{"compound": "GaAs (gallium arsenide)", "system": "Sn_{Ga}-Vac_{Ga} associate, charge -1, spin 1/2, about C1 symmetry, nucleus: As with 3 Ga at 2.42 to 2.45 Å, 3.66 Å from the atom with the most spin", "method": "DD-PBE0 on HSE06 geometries", "remark": "probably depends on the cell's size; sensitive to the k-mesh; the isotropic part lacks core polarization", "isotropic ⁷⁵As hyperfine coupling a [MHz]": 72.6, "axial ⁷⁵As hyperfine coupling b (A∥ = a + 2b) [MHz]": 15.2}
{"compound": "V_O near the a-HfO2/a-SiO2 interface, model 2", "system": "0.3 Å into the amorphous HfO2 from interface 1, total charge 0, reaction: the O vacancy + H2 → 2 H on its cations", "method": "HISS", "remark": "one path at one site in one model; the H2 is bound to the site; may include a change elsewhere in the stack; not checked against measurements", "reverse barrier [eV]": 1.56}
{"compound": "a free-standing (101) film of 6 cation layers cut from tetragonal (P42/nmc) HfO2", "system": "indexed on a 3.6 × 3.6 × 5.2 Å cell, with 2 H2O taken up on each face, doped with 2 Al for Hf and 1 O vacancy per 45 Å² cell, dopants in the second cation layer at the face with the lower vacuum level before doping", "method": "r2SCAN+rVV10", "remark": "this method missed its lab check; includes the doped film's leaving its phase", "segregation energy from the film's middle (negative if favorable) [eV per Al]": -0.089}
{"compound": "W(CO)6 adsorbed on hydroxylated rutile SnO2(110), with 4.7 terminal OH and 4.7 bridging OH per nm²", "system": "coverage 0.78 per nm², intact", "method": "RPBE-D3//r2SCAN+rVV10", "remark": "not checked against measurements; depends on the slab's thickness", "adsorption energy (negative if bound) [eV]": -0.40}
{"compound": "aqueous-phase Si–O bond scission by HF + H3O⁺ in the SiO2 model cluster Si(OH)3-OSi(OH)2F", "system": "3 further explicit waters, etchant at 1 mol/L, its parts already together, associative path", "method": "ωB97M-V/C-PCM//B3LYP-D4", "remark": "this method missed its lab check; a lower path may exist", "Gibbs energy barrier at 25 °C (largest rise from the reactants or any minimum reached first) [kJ/mol]": 65.0, "log10 of the Eyring rate per bond in s⁻¹ (25 °C, 1 mol/L of preassociated etchant)": 1.4}
{"compound": "In-site-doped InSb (F-43m) with 2.3×10²⁰ Be atoms per cm³ (1.56% of that sublattice)", "system": "periodic array of neutral dopants, at the undoped r2SCAN+rVV10 lattice, no spin-orbit coupling", "method": "LAK on r2SCAN geometries", "remark": "the same calculation in HSE06 missed its lab check", "calculated change in the band gap (undoped host with as many holes in jellium) [eV]": -0.001, "rise of the absorption edge (undoped host with as many holes in jellium) [eV]": 0.268, "optical effective mass (undoped host with as many holes in jellium) [m_e]": 0.371, "unscreened plasma energy (undoped host with as many holes in jellium) [eV]": 0.915}
{"compound": "clean cubic TaN(100) in a distorted geometry", "system": "Ti atom (bonded to 4 Cl, and to N and 2 Ta of the surface) of intact adsorbed TiCl4, coverage 0.65 per nm²", "method": "r2SCAN ΔSCF on r2SCAN+rVV10 geometries", "remark": "its lab check passed, but had no case like this; the thin slab distorts; the surface is metastable, as it has a lower form; the slab is probably too thin, so it may be 0.4 eV off; its calibration, in a metal, may not carry over; less sure for a transition metal in a compound", "core-level Ti 2p3/2 binding energy (from the Fermi level, calibrated to one measured line) [eV]": 454.48}
{"compound": "low-density non-crystalline InGaZnO4 (mass density 5.24 g/cm³)", "system": "O atom (bonded to 2 In and 1 Ga; 3.35 Å from the defect) at an O vacancy with one H 3.1 Å away (charge -1; as H on metal; the missing O was bonded to 1 In, 2 Ga and 1 Zn; the metals nearest to the vacant site are Zn at 1.6 Å, In at 2.0 Å, Ga at 2.3 Å, In at 3.2 Å and Ga at 3.4 Å)", "method": "LAK on r2SCAN geometries", "remark": "such values missed their lab check; a learned potential made the glass; it may ionize in a larger cell; metals trap two of the electrons, and in HSE06 such forms are almost never as stable as charge +1", "quadrupole coupling C_Q of ¹⁷O [MHz]": 5.75}
{"compound": "m-zirconia", "system": "Cl_{O}-Mg_{Zr} associate, charge -2, spin 1/2, on the O site with 3 Zr at a mean 2.09 Å, about C1 symmetry, nucleus: Zr with 7 O at 2.05 to 2.29 Å, 3.29 Å from the atom with the most spin", "method": "PBEsol on HSE06 geometries", "remark": "not checked against measurements", "quadrupole coupling eQVzz/h of ⁹¹Zr [MHz]": -20.1}
{"compound": "Al(CH3)2Cl on I-precovered (6.6 nm⁻²) Al-terminated γ-TiAl(110)", "system": "1.37 nm² cell", "method": "RPBE//rev-vdW-DF2", "remark": "the same calculation in rev-vdW-DF2 missed its lab check on clean surfaces; the surface itself rearranges; the layer rearranges into a higher form than its reference, and a lower one may exist; an adsorbed state may be short-lived; may include a further rebuilding of the surface", "adsorption energy (negative if bound) [eV]": 0.16}
{"compound": "3C-silicon carbide", "space_group": "F-43m, No. 216", "system": "Be_{Si} defect, 3C polytype, charge -1, spin 1/2, about C3v symmetry, nucleus: Be with 3 C at 1.82 to 1.83 Å, part of the defect, 2.3 Å from the atom with the most spin", "method": "DD-PBE0 on HSE06 geometries", "isotropic ⁹Be hyperfine coupling a [MHz]": 1.65, "axial ⁹Be hyperfine coupling b (A∥ = a + 2b) [MHz]": -1.34, "quadrupole coupling eQVzz/h of ⁹Be [MHz]": 1.70, "net spin on the atom (in its Voronoi cell) [electrons]": 0.052}
{"compound": "α-cristobalite SiO2(101) with 4.9 single silanols per nm²", "system": "C atom (in C6H18ClSb2Si2; bonded to 3 H and Si; one of 6 alike) of the adsorbed product of the step O-SbCl2* + Sb(SiMe3)3 → O-SbCl(Sb(SiMe3)2)* + SiMe3Cl (earlier: SbCl3 binds at O-H and loses Cl as HCl), coverage 0.61 per nm²", "method": "HSE06 ΔSCF on r2SCAN+rVV10 geometries", "remark": "its lab check passed, but had no case like this; the product may have lower forms; less sure, as electrons probably drifted into a level that the hole pulls down", "core-level C 1s binding energy (from the vacuum level of the adsorbate-free surface, calibrated to one measured line) [eV]": 289.54}